Formula & Symmetry & Theory & g(EF) [per eV per atom] \\
\hline
gold titanium nitride (AuTi5N4) & R-3m, rhombohedral & r2SCAN & 0.61 \\
intermetallic ScZr3Pt2 & Pmc21, orthorhombic & r2SCAN & 0.48 \\
silver zinc manganese selenide (AgZn2MnSe4) & I-42m, tetragonal & r2SCAN & 0.32 \\
intermetallic Sr5Rh2 & C2/c, monoclinic & r2SCAN & 0.52 \\
yttrium rhodium silicide (YRh6Si4) & P-6m2, hexagonal & r2SCAN & 0.33 \\
Hf4GeC2Bi & P-6m2 & r2SCAN & 0.40 \\
La4Sb2PTe & P2/m, monoclinic & r2SCAN+rVV10 & 0.28 \\
hafnium nickel palladium arsenide (Hf3Ni2Pd2As4) & Pm, monoclinic & r2SCAN & 0.096 \\
Cr2SiB2 & Cmmm, orthorhombic & r2SCAN & 0.29 \\
intermetallic Ca3PdAg3 & C2/m, monoclinic & r2SCAN & 0.39 \\
intermetallic Mn2PdPt3 & Pmc21, orthorhombic & r2SCAN & 0.43 \\
zinc scandium selenide (ZnSc6Se5) & C2/m, monoclinic & r2SCAN & 0.37 \\